DFT results

At the rev-vdW-DF2 level, Al(dmap)I2 adsorbed on Al-terminated NiAl(100) (dmap: 1-dimethylamino-2-propoxide) (remark: some starts fell apart, so it may be short-lived) shows a d(C–O) in the adsorbate of 1.46 Å, a largest C-N bond length inside the adsorbate of 1.51 Å and a largest Al-I bond length inside the adsorbate of 2.83 Å.
According to rev-vdW-DF2, Al(dmap)(CH3) adsorbed on Al/Cu-terminated θ-CuAl2(101) (dmap: 1-dimethylamino-2-propoxide) has a d(C–O) in the adsorbate of 1.45 Å, a d(Al–N) in the adsorbate of 2.10 Å and a largest C-N bond length inside the adsorbate of 1.49 Å.
At the rev-vdW-DF2 level, Hf(CH3O)(MeCp) adsorbed on Hf/N-terminated HfN(100) shows a d(C–O) in the adsorbate of 1.42 Å.